When Eu2NH (space group R-3m) is calculated with r2SCAN, the imaginary part of the interband dielectric function at 0.5 eV is 21, the imaginary part of the interband dielectric function at 0.75 eV is 13, the imaginary part of the interband dielectric function at 1 eV is 8.0, the imaginary part of the interband dielectric function at 1.25 eV is 7.8, the imaginary part of the interband dielectric function at 1.5 eV is 6.7 and the imaginary part of the interband dielectric function at 2 eV is 1.8.

When Zn4TiY (space group #216) is calculated with r2SCAN, the imaginary part of the interband dielectric function at 3 eV is 15 and the imaginary part of the interband dielectric function at 5 eV is 8.3.

We ran r2SCAN on Ta4GaC2 (space group Cmcm) and found that its imaginary part of the interband dielectric function at 3 eV is 14 and its imaginary part of the interband dielectric function at 5 eV is 11.

When In4Sc3Ca (space group #166) is calculated with r2SCAN, the imaginary part of the interband dielectric function at 0.5 eV is 20, the imaginary part of the interband dielectric function at 0.75 eV is 33, the imaginary part of the interband dielectric function at 1 eV is 34, the imaginary part of the interband dielectric function at 1.25 eV is 33, the imaginary part of the interband dielectric function at 1.5 eV is 25 and the imaginary part of the interband dielectric function at 2 eV is 20.

When Ba3Zn9Al2 (space group Immm) is calculated with r2SCAN, the imaginary part of the interband dielectric function at 3 eV is 12 and the imaginary part of the interband dielectric function at 5 eV is 3.6.

We ran r2SCAN on W3VTa2 (space group #123) and found that its imaginary part of the interband dielectric function at 0.5 eV is 29, its imaginary part of the interband dielectric function at 0.75 eV is 22, its imaginary part of the interband dielectric function at 1 eV is 22, its imaginary part of the interband dielectric function at 1.25 eV is 22, its imaginary part of the interband dielectric function at 1.5 eV is 23 and its imaginary part of the interband dielectric function at 2 eV is 18.

We ran r2SCAN on Pt3Rh8 (space group #12) and found that its imaginary part of the interband dielectric function at 0.5 eV is 115, its imaginary part of the interband dielectric function at 0.75 eV is 71, its imaginary part of the interband dielectric function at 1 eV is 58, its imaginary part of the interband dielectric function at 1.25 eV is 49, its imaginary part of the interband dielectric function at 1.5 eV is 42 and its imaginary part of the interband dielectric function at 2 eV is 28.

When Zr4O (space group #221) is calculated with r2SCAN, the imaginary part of the interband dielectric function at 0.5 eV is 38, the imaginary part of the interband dielectric function at 0.75 eV is 48, the imaginary part of the interband dielectric function at 1 eV is 35, the imaginary part of the interband dielectric function at 1.25 eV is 31, the imaginary part of the interband dielectric function at 1.5 eV is 30 and the imaginary part of the interband dielectric function at 2 eV is 29.

When Ru4MgSc3 (space group #166) is calculated with r2SCAN, the imaginary part of the interband dielectric function at 0.5 eV is 160, the imaginary part of the interband dielectric function at 0.75 eV is 70, the imaginary part of the interband dielectric function at 1 eV is 31, the imaginary part of the interband dielectric function at 1.25 eV is 16, the imaginary part of the interband dielectric function at 1.5 eV is 9.2 and the imaginary part of the interband dielectric function at 2 eV is 5.3.

When CuMnSc2C (space group #123) is calculated with r2SCAN, the imaginary part of the interband dielectric function at 0.5 eV is 51, the imaginary part of the interband dielectric function at 0.75 eV is 29, the imaginary part of the interband dielectric function at 1 eV is 17, the imaginary part of the interband dielectric function at 1.25 eV is 16, the imaginary part of the interband dielectric function at 1.5 eV is 19 and the imaginary part of the interband dielectric function at 2 eV is 11.

When CuPt2Y2 (space group #71) is calculated with r2SCAN, the imaginary part of the interband dielectric function at 3 eV is 10 and the imaginary part of the interband dielectric function at 5 eV is 8.1.

We ran r2SCAN on TiTa4Fe5 (space group P4/mmm) and found that its imaginary part of the interband dielectric function at 3 eV is 21 and its imaginary part of the interband dielectric function at 5 eV is 14.

We ran r2SCAN+rVV10 on Ag3Bi3SnSe8 (space group R-3m) and found that its imaginary part of the interband dielectric function at 3 eV is 26 and its imaginary part of the interband dielectric function at 5 eV is 4.6.

We ran r2SCAN on Zn5RhSc6 (space group #65) and found that its imaginary part of the interband dielectric function at 0.5 eV is 60, its imaginary part of the interband dielectric function at 0.75 eV is 22, its imaginary part of the interband dielectric function at 1 eV is 21, its imaginary part of the interband dielectric function at 1.25 eV is 18, its imaginary part of the interband dielectric function at 1.5 eV is 17 and its imaginary part of the interband dielectric function at 2 eV is 14.

When Sc3MgAg4 (space group P4/mmm) is calculated with r2SCAN, the imaginary part of the interband dielectric function at 0.5 eV is 61, the imaginary part of the interband dielectric function at 0.75 eV is 27, the imaginary part of the interband dielectric function at 1 eV is 15, the imaginary part of the interband dielectric function at 1.25 eV is 13, the imaginary part of the interband dielectric function at 1.5 eV is 12 and the imaginary part of the interband dielectric function at 2 eV is 9.4.

We ran r2SCAN on Ni2ZrGe2 (space group #129) and found that its imaginary part of the interband dielectric function at 3 eV is 17 and its imaginary part of the interband dielectric function at 5 eV is 12.

When Ba2Au4InBi3 (space group P-4m2) is calculated with r2SCAN+rVV10, the imaginary part of the interband dielectric function at 3 eV is 13 and the imaginary part of the interband dielectric function at 5 eV is 6.7.

When Fe2Ge (space group #139) is calculated with r2SCAN, the imaginary part of the interband dielectric function at 3 eV is 12 and the imaginary part of the interband dielectric function at 5 eV is 8.7.

When Ga3In4AuBa2 (space group #115) is calculated with r2SCAN, the imaginary part of the interband dielectric function at 0.5 eV is 63, the imaginary part of the interband dielectric function at 0.75 eV is 31, the imaginary part of the interband dielectric function at 1 eV is 21, the imaginary part of the interband dielectric function at 1.25 eV is 20, the imaginary part of the interband dielectric function at 1.5 eV is 25 and the imaginary part of the interband dielectric function at 2 eV is 22.

We ran r2SCAN on AlInCu2Ni2Zr2 (space group #115) and found that its imaginary part of the interband dielectric function at 0.5 eV is 12, its imaginary part of the interband dielectric function at 0.75 eV is 46, its imaginary part of the interband dielectric function at 1 eV is 39, its imaginary part of the interband dielectric function at 1.25 eV is 29, its imaginary part of the interband dielectric function at 1.5 eV is 21 and its imaginary part of the interband dielectric function at 2 eV is 14.

We ran r2SCAN on Sn5Tl2La3 (space group #65) and found that its imaginary part of the interband dielectric function at 0.5 eV is 87, its imaginary part of the interband dielectric function at 0.75 eV is 59, its imaginary part of the interband dielectric function at 1 eV is 43, its imaginary part of the interband dielectric function at 1.25 eV is 33, its imaginary part of the interband dielectric function at 1.5 eV is 28 and its imaginary part of the interband dielectric function at 2 eV is 20.

We ran r2SCAN+rVV10 on La4GeSbS2 (space group #10) and found that its imaginary part of the interband dielectric function at 3 eV is 7.5 and its imaginary part of the interband dielectric function at 5 eV is 6.9.

We ran r2SCAN on In4LaSr (space group #216) and found that its imaginary part of the interband dielectric function at 0.5 eV is 74, its imaginary part of the interband dielectric function at 0.75 eV is 64, its imaginary part of the interband dielectric function at 1 eV is 42, its imaginary part of the interband dielectric function at 1.25 eV is 41, its imaginary part of the interband dielectric function at 1.5 eV is 28 and its imaginary part of the interband dielectric function at 2 eV is 17.

When Ga4Ni6Ba (space group #187) is calculated with r2SCAN, the imaginary part of the interband dielectric function at 0.5 eV is 73, the imaginary part of the interband dielectric function at 0.75 eV is 51, the imaginary part of the interband dielectric function at 1 eV is 43, the imaginary part of the interband dielectric function at 1.25 eV is 35, the imaginary part of the interband dielectric function at 1.5 eV is 25 and the imaginary part of the interband dielectric function at 2 eV is 18.

We ran r2SCAN+rVV10 on ScYSb2 (space group #59) and found that its imaginary part of the interband dielectric function at 3 eV is 13 and its imaginary part of the interband dielectric function at 5 eV is 8.9.

When Nb12GaSn3 (space group Pmmm) is calculated with r2SCAN, the imaginary part of the interband dielectric function at 0.5 eV is 90, the imaginary part of the interband dielectric function at 0.75 eV is 55, the imaginary part of the interband dielectric function at 1 eV is 32, the imaginary part of the interband dielectric function at 1.25 eV is 36, the imaginary part of the interband dielectric function at 1.5 eV is 33 and the imaginary part of the interband dielectric function at 2 eV is 26.

When TiNi2Ga2 (space group Pmmn) is calculated with r2SCAN, the imaginary part of the interband dielectric function at 3 eV is 20 and the imaginary part of the interband dielectric function at 5 eV is 10.

When Ta2V3Pt (space group P63/mmc) is calculated with r2SCAN, the imaginary part of the interband dielectric function at 0.5 eV is 84, the imaginary part of the interband dielectric function at 0.75 eV is 56, the imaginary part of the interband dielectric function at 1 eV is 48, the imaginary part of the interband dielectric function at 1.25 eV is 40, the imaginary part of the interband dielectric function at 1.5 eV is 34 and the imaginary part of the interband dielectric function at 2 eV is 30.

When Hf3TiRu4 (space group Pmmm) is calculated with r2SCAN, the imaginary part of the interband dielectric function at 3 eV is 20 and the imaginary part of the interband dielectric function at 5 eV is 16.

When Y2Ir2Si (space group C2/c) is calculated with r2SCAN, the imaginary part of the interband dielectric function at 3 eV is 14 and the imaginary part of the interband dielectric function at 5 eV is 8.1.

We ran r2SCAN on Mg8Rh2Au (space group C2/m) and found that its imaginary part of the interband dielectric function at 0.5 eV is 75, its imaginary part of the interband dielectric function at 0.75 eV is 60, its imaginary part of the interband dielectric function at 1 eV is 33, its imaginary part of the interband dielectric function at 1.25 eV is 26, its imaginary part of the interband dielectric function at 1.5 eV is 19 and its imaginary part of the interband dielectric function at 2 eV is 16.

When AgCu2TeS (space group P21/m) is calculated with r2SCAN, the imaginary part of the interband dielectric function at 3 eV is 5.0 and the imaginary part of the interband dielectric function at 5 eV is 7.9.